Within rSCAN, AlN₂Sc in Pmmn (-1.5% axial strain in the [100] direction) is found to have a strain energy of 3.607 meV atom⁻¹ and a uniaxial stress (+ tensile, − compressive) of -7.770 GPa.
Al₄In₂P₃Sb₃ in P3m1 (-1% (112̄0) biaxial strain) was studied in MACE-MPA-0 (machine-learned potential), where its strain energy equals 1.807 meV atom⁻¹ and its ⟨σ_∥⟩ (tension positive) equals -1.098 GPa.
Li2NaTaS4 in P-42m (+4.5% biaxial strain in the (001) plane, other dimensions held) was studied in MACE-MPA-0 (machine-learned potential), where its strain energy equals 14.68 meV atom⁻¹ and its ⟨σ_∥⟩ (tension positive) equals 1.567 GPa.
Within DFT-PBEsol, AlGa₂InSb₄ in Amm2 (-3% biaxial strain parallel to (100), zero out-of-plane strain) is found to have a strain energy of 21.68 meV atom⁻¹ and a ⟨σ_∥⟩ (tension positive) of -4.090 GPa.
Within MACE-MPA-0 (machine-learned potential), Cu₄Pd in I4/m (+2.25% axial strain in the [001] direction) is found to have a strain energy of 1.464 meV atom⁻¹ and a uniaxial stress (+ tensile, − compressive) of 1.684 GPa.
post-perovskite magnesium metasilicate (+1% axial strain in the [010] direction) was studied in WC, where its strain energy equals 0.983 meV atom⁻¹ and its uniaxial stress (+ tensile, − compressive) equals 3.734 GPa.
GaPSc₂ in Cmcm (+0.5% (001) biaxial strain) was studied in MACE-MPA-0 (machine-learned potential), where its strain energy equals 0.461 meV atom⁻¹ and its ⟨σ_∥⟩ (tension positive) equals 0.748 GPa.
AlAs₃Ga₃P in Amm2 (+1.5% biaxial strain parallel to (001), zero out-of-plane strain) was studied in DFT-PBEsol, where its strain energy equals 5.006 meV atom⁻¹ and its ⟨σ_∥⟩ (tension positive) equals 2.346 GPa.
Sn6SiO8 in F-43m (+3.38% shear strain between [110] and [001]) was studied in SevenNet-0+D3(BJ) (machine-learned potential), where its strain energy equals 0.363 meV atom⁻¹ and its shear stress equals 0.709 GPa.
ZnAl2O4 spinel in Fd-3m (-2% biaxial strain in the (110) plane) was studied in r2SCAN+D3(BJ)-ATM, where its strain energy equals 10.26 meV atom⁻¹ and its ⟨σ_∥⟩ (tension positive) equals -8.891 GPa.
Within vdW-DF3-opt1, Br₂Cl₄Cs₂Hf in C2/m (+1% (100) biaxial strain) is found to have a strain energy of 0.622 meV atom⁻¹ and a ⟨σ_∥⟩ (tension positive) of 0.332 GPa.
Within DFT-PBEsol, B₆PSb₅ in P31m (applied [112̄0]–[0001] shear of +3%) is found to have a strain energy of 3.684 meV atom⁻¹ and a shear stress of 2.375 GPa.
Within SG4, Pt₂SSe in P4̄m2 (-3% axial strain in the [110] direction) is found to have a strain energy of 1.630 meV atom⁻¹ and a uniaxial stress (+ tensile, − compressive) of -0.846 GPa.
alpha-lead dioxide in Pbcn (-1% axial strain in the [100] direction) was studied in DFT (LDA), where its strain energy equals 0.335 meV atom⁻¹ and its uniaxial stress (+ tensile, − compressive) equals -0.821 GPa.
Within DFT-r2SCAN, AlAs₂B in P4̄m2 (-1.5% (001) biaxial strain) is found to have a strain energy of 4.826 meV atom⁻¹ and a ⟨σ_∥⟩ (tension positive) of -2.929 GPa.
Within HSE06+D3(BJ), Bi₂S₃Sb₂Te₃ in R3̄m (applied [11̄00]–[0001] shear of +6.75%) is found to have a strain energy of 14.45 meV atom⁻¹ and a shear stress of 2.531 GPa.